amorphous Si–C–H (82 at.% Si, 5 at.% C and 13 at.% H, ρ = 2.339 g/cm³) by r²SCAN+rVV10 (remark: a learned potential made the glass) => Young's modulus E 106.842 GPa, average bond length 2.306 Å, energy of formation from the elements 0.250 eV/atom, pressure (p) 2.340 GPa
amorphous C-H (30 at.% H, balance C, ρ = 2.425 g/cm³) by r²SCAN+rVV10 (remark: a learned potential made the glass; the glass is under strong stress; this method failed its lab check; its conductivities tend to be low) => diffuson thermal conductivity (Allen-Feldman) at 300 K 1.64 W/(m K), thermal diffusivity a (T = 300 K) 0.842 mm²/s